Simulation summary

When Ir$_{9}$Ru$_{2}$Fe [P4/mmm, #123] is calculated with DFT-r2SCAN, the 3d orbital population per Fe atom (occupied states) is 6.5, the E$_{F}$-referenced center of mass of the occupied Fe 3d partial DOS is -3.59 eV, the 4d orbital population per Ru atom (occupied states) is 7.2, the E$_{F}$-referenced center of mass of the occupied Ru 4d partial DOS is -3.43 eV, the 5d orbital population per Ir atom (occupied states) is 7.8 and the E$_{F}$-referenced center of mass of the occupied Ir 5d partial DOS is -3.84 eV.
When K2SbBr5 [C2] is calculated with r2SCAN+rVV10, the electron effective mass along the b axis is 0.15 mₑ and the electron effective mass along the c axis is 19 mₑ.
When PdP4 [P21/c] is calculated with DFT-r2SCAN, the reflectance (λ = 450 nm) is 41 %, the reflectance (λ = 550 nm) is 36 %, the reflectance (λ = 633 nm) is 34 % and the reflectance (λ = 650 nm) is 34 %.
When TiPO$_{4}$ [C2/c, #15] is calculated with r2SCAN+U, the ΔE$_{f}$ is -2.83 eV atom⁻¹.